Computed values

r²SCAN predicts that Sr3B6O11F2 (P2_1, No. 4) has a hole effective mass along the b axis of 19 m_e and a mh* (4° from a) of 49 m_e.